Computed values

Task: estimate the DFT (LDA) result for Cr3Pd [Pm-3n] (on the lattice of V3Pd).
Answer: calculated bandgap energy 0.00 eV

Q: What does DFT-HSE06 give for Na3MoO4 [I-42m, #121] (keeping the Na3CrO4 lattice)?
A: The largest atomic spin magnetic moment is 0.741 μB.

Task: estimate the rVV10 result for C4H4I2CdN2 [C2/c, #15].
Answer: calculated density 3.525 g/cm^3, mean nearest-neighbour distance 1.527 Å, a-axis length 11.22 Å, cell parameter along the b axis 13.39 Å, unit cell dimension c 7.632 Å and conventional unit-cell parameter β 132.8 degrees

Task: estimate the MACE-MPA-0+D3(BJ) (machine-learned potential) result for CaCe2O4 [Fd-3m, #227].
Answer: bulk modulus K 97 GPa

Q: What does SevenNet-l3i5 (machine-learned potential) give for Ni2HfGe2 [I4/mmm, #139]?
A: The isotropic shear modulus μ (Hill approximation) is 26.10 GPa, the Young's modulus (Voigt–Reuss–Hill average) is 74.25 GPa, the elastic constant C11 is 171.6 GPa, the elastic constant C12 is 149.8 GPa, the elastic constant C13 is 144.5 GPa and the elastic constant C33 is 223.6 GPa.

Q: What does GW (G0W0@r2SCAN) give for HP1-silicon disulfide ([010]–[100] shear strain: +2.4%)?
A: The calculated bandgap energy is 5.03 eV.

Task: estimate the r2SCAN+rVV10+SOC result for CaY2Au2AgIn3 [Imm2, #44] (remark: doubtful: it includes the strain energy of another functional's geometry).
Answer: energy relative to the Amm2 ordering -2.620 meV atom⁻¹

Task: estimate the DFT-r2SCAN result for Pb2STe [R3m, #160] (+0.5% (0001) biaxial strain) (remark: doubtful).
Answer: electron effective mass m* 0.18 m_0

Q: What does DFT-PBEsol give for CaAuCd3 [I4mm, #107]?
A: The calculated density is 8.214 g/cm^3, the mean nearest-neighbour distance is 2.841 Å, the a-axis length is 4.176 Å, the unit cell dimension c is 13.31 Å and the mean distance between the Cd site and its first-shell neighbors is 2.906 Å.

Task: estimate the GAM result for AgNi2IO6 [R3, #146] (+2% (0001) biaxial strain) (remark: not the ground state).
Answer: calculated bandgap energy 0.36 eV

Task: estimate the DFT-HSE06 result for Ca4RuO6 [R-3c] (-1.6% uniaxial strain along [0001]).
Answer: largest atomic spin magnetic moment 1.560 μB

Q: What does Stillinger-Weber (force field) give for Cd4Hg3Se3Te4 [R3m, #160]?
A: The bulk modulus K is 47 GPa.